Computed values

| crystal | symmetry | case | functional | remark | result |
|---|---|---|---|---|---|
| Mo3S4Se2 | No. 8 | external pressure of 4 GPa | GFN1-xTB (tight binding) | - | hole effective mass (harmonic mean over directions) 0.888 m0 |
| SnF4 | No. 15 | external pressure of 1 GPa | HISS | doubtful | hole effective mass (harmonic mean over directions) 3.320 m0 |
| Zr2Si5C7 | R3m | - | r²SCAN | - | hole effective mass (harmonic mean over directions) 0.388 m0 |
| BaPb2Te2Se | No. 71 | fixed SrPb2Te2Se cell | r²SCAN | doubtful | hole effective mass (harmonic mean over directions) 0.224 m0 |
| monoclinic HfO2 | P21/c | +1.5% shear strain between [010] and [001] | LMBJ | doubtful | hole effective mass (harmonic mean over directions) 2.610 m0 |
| Pb4GaTaO8 | Cmmm | - | MS0 | - | hole effective mass (harmonic mean over directions) 0.452 m0 |
| CsLi3S2 | No. 115 | - | optB88-vdW | - | hole effective mass (harmonic mean over directions) 1.258 m0 |
| Cd2Zr3O8 | No. 12 | biaxially strained by +1.5% in the (010) plane | GGA-PBEsol | doubtful | hole effective mass (harmonic mean over directions) 1.600 m0 |
| B2SbAs | Cm | +3% uniaxial strain along [100], other dimensions held | r²SCAN | - | hole effective mass (harmonic mean over directions) 0.271 m0; uniaxial normal stress (compression negative) 7.598 GPa |
| CdMg2ZnTe4 | No. 25 | - | AM05 | - | hole effective mass (harmonic mean over directions) 0.330 m0 |
| Mg3Ga3Si2SbO14 | No. 150 | - | GGA-PBEsol | doubtful | hole effective mass (harmonic mean over directions) 3.184 m0 |
| RbPb2F5 | No. 139 | - | r2SCAN+rVV10 | - | hole effective mass (harmonic mean over directions) 1.172 m0; G_VRH 20.81 GPa; VRH Young's modulus 52.81 GPa; single-crystal elastic constant C11 108.4 GPa; single-crystal elastic constant C12 38.76 GPa |